{"formula": "CoFe", "sg": "No. 221", "case": "under uniaxial tension along [110], all other stress components relaxed", "xc": "PBEsol", "remark": "past the first instability in PBEsol", "smallest cobalt–iron separation at maximum stress between atoms that were neighbours at zero strain [Å]": 2.38, "longest Co-Fe distance at maximum stress among pairs that are neighbours in the undeformed lattice [Å]": 2.78, "shortest interatomic distance d(Co–Co) at the highest stress for pairs that were neighbours before straining [Å]": 2.54, "max. Co-Co interatomic distance at max. stress (zero-strain neighbor list) [Å]": 3.19, "shortest interatomic distance d(Fe–Fe) at the highest stress for pairs that were neighbours before straining [Å]": 2.54, "max. Fe-Fe interatomic distance at max. stress (zero-strain neighbor list) [Å]": 3.19}